Computed values

PET-OMat-S (machine-learned potential) gives BaAs2Te2Se6 [P-1] a lowest ω_opt(Γ) (< 0 if imaginary) of 29.42 cm^-1.
MACE-MPA-0 (machine-learned potential) gives HgAsP [R3m] a lowest ω_opt(Γ) (< 0 if imaginary) of 22.66 cm^-1.
MEAM (force field) predicts that Mn2Fe2Co [R-3m] has a lowest ω_opt(Γ) (< 0 if imaginary) of 62.06 cm^-1.
MEAM (force field) predicts that Mn2Fe [C2/c] has a lowest ω_opt(Γ) (< 0 if imaginary) of 117.1 cm^-1.
PET-OMAD-S (machine-learned potential) predicts that ZrTaCSn [P-3m1] has a lowest ω_opt(Γ) (< 0 if imaginary) of 62.91 cm^-1.
PET-OMat-S+D3(BJ) (machine-learned potential) predicts that K5AuCl4 [C2/m] has a lowest ω_opt(Γ) (< 0 if imaginary) of 38.97 cm^-1.
PBEsol gives FrZnBi [P-6m2] a lowest ω_opt(Γ) (< 0 if imaginary) of 39.99 cm^-1.
PBEsol predicts that Co2In3 [P-3m1] has a lowest ω_opt(Γ) (< 0 if imaginary) of 114.7 cm^-1.
PET-OMat-S (machine-learned potential) gives MnFe2Ge [F-43m] a lowest ω_opt(Γ) (< 0 if imaginary) of 188.6 cm^-1.
PET-OMat-S (machine-learned potential) predicts that Rb2LiCoCl6 [P-3m1] has a lowest ω_opt(Γ) (< 0 if imaginary) of 45.56 cm^-1.
PBEsol predicts that ScZrRh2 [Fm-3m] has a lowest ω_opt(Γ) (< 0 if imaginary) of 124.3 cm^-1.
SevenNet-0 (machine-learned potential) gives Mn2FePdNi2 [P4mm] (remark: doubtful: it relaxed to a cell whose proportions differ from the given one's by over 8%) a lowest ω_opt(Γ) (< 0 if imaginary) of 76.87 cm^-1.
PBEsol predicts that Sr2RuGa3 [P63/mmc] has a lowest ω_opt(Γ) (< 0 if imaginary) of 70.30 cm^-1.
PBEsol gives ScPt2In [P4/mmm] a lowest ω_opt(Γ) (< 0 if imaginary) of 89.43 cm^-1.
PET-OMat-S (machine-learned potential) predicts that MnNi2Zn [I4/mmm] has a lowest ω_opt(Γ) (< 0 if imaginary) of 179.9 cm^-1.
SevenNet-0 (machine-learned potential) gives Rh4CoAl5 [P4/mmm] a lowest ω_opt(Γ) (< 0 if imaginary) of 58.60 cm^-1.
SevenNet-l3i5 (machine-learned potential) gives Hf3Cr2N5 [I4/mmm] a lowest ω_opt(Γ) (< 0 if imaginary) of 56.11 cm^-1.
rVV10 predicts that ZrS2I2 [C2/m] has a lowest ω_opt(Γ) (< 0 if imaginary) of 50.81 cm^-1.
rVV10 gives Li2PdI6 [P-31m] a lowest ω_opt(Γ) (< 0 if imaginary) of 34.90 cm^-1.
PBEsol predicts that LiTaO2 [P63/mmc] has a lowest ω_opt(Γ) (< 0 if imaginary) of 53.45 cm^-1, a relative permittivity ε_r (electronic contribution, averaged over directions) of 7.718 and a n_∞ (orientational average) of 2.778.
PBEsol gives Y2Sb [P4/nmm] a lowest ω_opt(Γ) (< 0 if imaginary) of 76.99 cm^-1.
PBEsol predicts that MgNi2Ga [P4/mmm] has a lowest ω_opt(Γ) (< 0 if imaginary) of 163.9 cm^-1.
PBEsol gives RuCo4Al5 [P4/mmm] a lowest ω_opt(Γ) (< 0 if imaginary) of 99.87 cm^-1.
PBEsol gives LaYGa2Al2 [P-3m1] a lowest ω_opt(Γ) (< 0 if imaginary) of 47.30 cm^-1.
SevenNet-0 (machine-learned potential) predicts that FePtNi [C2] has a lowest ω_opt(Γ) (< 0 if imaginary) of 48.28 cm^-1.
MACE-MPA-0+D3(BJ) (machine-learned potential) predicts that Sr3SSe2 [Immm] has a lowest ω_opt(Γ) (< 0 if imaginary) of 84.69 cm^-1.
PET-OMat-S (machine-learned potential) gives Rh2NiAl [Fm-3m] a lowest ω_opt(Γ) (< 0 if imaginary) of 165.8 cm^-1.
PET-OMat-S (machine-learned potential) predicts that Ta5WMo6 [Immm] has a lowest ω_opt(Γ) (< 0 if imaginary) of 111.6 cm^-1.
PBEsol predicts that BaPdSbO6 [P312] has a lowest ω_opt(Γ) (< 0 if imaginary) of 90.10 cm^-1.
PBEsol gives HgGa4P4Se [R3m] a lowest ω_opt(Γ) (< 0 if imaginary) of 22.85 cm^-1.
PBEsol gives NbAu4 [I4/mmm] a lowest ω_opt(Γ) (< 0 if imaginary) of 50.80 cm^-1.
PET-OMat-S+D3(BJ) (machine-learned potential) predicts that BiSbSe2Te [R3m] has a lowest ω_opt(Γ) (< 0 if imaginary) of 48.70 cm^-1.